Calculated properties

sigma-5 (210)[001] symmetric tilt grain boundary in fcc Rh with O impurity, lowest-energy interstitial site, one solute atom per 0.81 nm² by r²SCAN (remark: this method missed its lab check) => segregation energy from an interstitial site in bulk Rh (negative if bound) -1.50 eV